Calculated properties

ordered ScZr₀.₂₅Ti₀.₇₅In in C2/m, monoclinic
functional: HISS
remark: doubtful: the cell isn't fully relaxed
volume: 21.6 A^3/atom

In₄AlN₂Sb₃ in R3m, rhombohedral, at the lattice parameters of In₄AlN₂As₃
functional: SevenNet-l3i5 (machine-learned potential)
remark: without LO-TO splitting
maximum zone-center phonon frequency (no LO-TO splitting): 695 cm⁻¹

ZrTiPSe₂ in P2/m, monoclinic
functional: r2SCAN+D3(BJ)
ρ: 5.271 g/cm^3
average distance from each atom to its closest neighbor: 2.567 angstrom
lattice parameter along the a axis: 6.292 angstrom
b: 3.631 angstrom
length of lattice vector c: 9.288 angstrom
angle β between the conventional lattice vectors a and c: 103.1 degrees

Cd₃S₂Se in P31m, trigonal
functional: r²SCAN
wavenumber of the lowest-lying optical phonon at the Brillouin zone centre (negative if imaginary): 39.11 cm⁻¹
average lattice thermal conductivity at room temperature: 8.173 W m-1 K-1
κL perpendicular to c at room temperature: 7.936 W m-1 K-1
c-axis lattice thermal conductivity at room temperature: 8.646 W m-1 K-1
direction-averaged lattice contribution to the thermal conductivity at room temperature with every element isotopically pure: 8.382 W m-1 K-1